Antimony substituting for selenium in cristobalite-like germanium(IV) selenide [I-42d] was studied in HSE06 hybrid DFT, where its distance from the Sb atom to its nearest neighbour, Ge (charge +1) equals 2.68 Å, its displacement of the Sb atom from the lattice site (charge +1) equals 0.93 Å, its distance from the Sb atom to its nearest neighbour, Ge (charge 0) equals 2.61 Å, its displacement of the Sb atom from the lattice site (charge 0) equals 0.47 Å, its distance from the Sb atom to its nearest neighbour, Ge (charge -1) equals 2.54 Å and its displacement of the Sb atom from the lattice site (charge -1) equals 0.37 Å.